Calculated properties

* otherwise H-covered Si(111), band of the Si-B stretch of BH2 bonded to Si (one mode per cell) at the reacting site after the step BH3(g) → BH2* + H* (at two neighbouring top atoms (bare Si and bare Si)), 1.2 nm² cell: rev-vdW-DF2 (remark: the product may have lower forms) bond length averaged over the stretching bonds 1.980 angstrom
* the aqueous cleavage of the Si-O bond of Si(OH)3-OSi(OH)2F (a cluster model of SiO2) by water, 3 further explicit waters, in pure water, associative path: LC-ωPBE-D3(BJ)/SMD//B3LYP-D4 (remark: this method missed its lab check) Gibbs energy of activation at 25 °C taken as the largest increase from the reactants or any preceding minimum 73.4 kJ mol⁻¹, log10 of the pseudo-first-order Eyring rate constant per bond in s⁻¹ at 25 °C in pure water -0.1
* entrance-channel complex of gas-phase protonolysis, Ti(N(CH<sub>3</sub>)<sub>2</sub>)4 + H<sub>2</sub>O<sub>2</sub> → Ti(N(CH<sub>3</sub>)<sub>2</sub>)3(OOH) + HN(CH<sub>3</sub>)<sub>2</sub>, singlet state: ωB97X-D3(BJ) distance between the H and N atoms that become bonded in the reaction 1.91 angstrom, H–N Mayer BO (bond made in the reaction) 0.06
* 3C-GaP, pair made of Te replacing P and Si replacing Ga, charge +1, spin 1/2, about C3v symmetry, nucleus: Ga with 4 P at 2.36 to 2.37 Å, 7.74 Å from the atom with the most spin, mean of 6 alike: r2SCAN on HSE06 geometries (remark: this charge is never the stable one; rough, as it's sensitive to the k-mesh; the isotropic part lacks core polarization; in a test radical the isotropic part was over 25% off the all-electron value) isotropic hyperfine parameter a(⁶⁹Ga) 16.1 MHz, ⁶⁹Ga anisotropic hyperfine parameter b (A∥ = a + 2b) 0.61 MHz
* ScPtGa (space group Pnma): LAK (remark: not checked against measurements) spin-summed Fermi surface area 22.3 Å⁻², Fermi velocity averaged over the Fermi surface 6.19 ×10⁵ m/s, N(E<sub>F</sub>) 0.421 states/(eV atom)
* m-ZrO<sub>2</sub>, pair made of Y replacing Zr and Cl replacing O, charge -1, spin 1/2, on the O site with 3 Zr at a mean 2.09 Å, about C1 symmetry, nucleus: Zr with 7 O at 2.06 to 2.29 Å, 3.11 Å from the atom with the most spin: DD-PBE0 on HSE06 geometries (remark: hardly checked against measurements for such a metal; much of the isotropic part may be the PAW potential's error; the isotropic part is numerically unsure by about 3 MHz; the orbital term is left out, and may be large; the isotropic part lacks core polarization) isotropic component of the ⁹¹Zr hyperfine tensor 31.5 MHz
* (101)-oriented alpha-cristobalite SiO<sub>2</sub> with 4.9 Q3 Si-OH surface sites per nm², band of the O-H stretch of OH bonded to Ge (one mode per cell) at the reacting site after the step Ge-O-H* + HfCl4 → Ge-O-HfCl3* + HCl (earlier: GeCl4 binds at O-H and loses Cl as HCl, then H2O replaces the grafted group's Cl with OH, releasing HCl (three times)), cell area 1.6 nm²: r2SCAN+rVV10 (remark: not checked against measurements; the product may have lower forms) IR intensity per cell with the field normal to the surface 8.1 km/mol
* gaseous SiCl3(hmds)⁻, doublet, anion of: (bis(trimethylsilyl)amino)trichlorosilane: ωB97X-D3(BJ) Hirshfeld charge at the Si center 0.24 e, algebraically smallest Hirshfeld charge of an individual chlorine atom -0.31 e, highest q<sub>Hirshfeld</sub> among the Cl atoms -0.17 e, HPA charge on N(SiMe₃)₂ -0.45 e, spin population on the central Si atom (Hirshfeld) 0.51, lowest Hirshfeld spin population (N<sub>α</sub> − N<sub>β</sub>) on one Cl atom 0.05